compound; symmetry; system; functional; remark; result
tetragonal AcSF; P4/nmm; S self-interstitial (S(i)); r²SCAN with HSE06 band edges; further charges may be stable; "transition level above valence band (+2/0) 0.92 eV; transition level below conduction band (+2/0) 2.00 eV"
CsNO3-II; -; (11-20) slab, O (out of 3 O) termination above O, CsN (out of Cs3N3O2), a half-occupied layer of O and 2 O, from the bulk band edges; r²SCAN; -; ionization energy 6.12 eV
hexagonal Dy3AgGeS7; P63; Ag vacancy (V(Ag)); r²SCAN with HSE06 band edges; 4f levels left out; "transition level above valence band (0/-1) 0.85 eV; transition level below conduction band (0/-1) 2.07 eV"
monoclinic LaY7O12; C2/c; Ni-for-Y substitution (Ni(Y)), Wyckoff site 8f, x = 0.22, y = 0.25, z = 0.72, optimal growth conditions for forming this defect; r²SCAN with HSE06 band edges; -; formation energy with Fermi level at valence band top (charge -3) 13.04 eV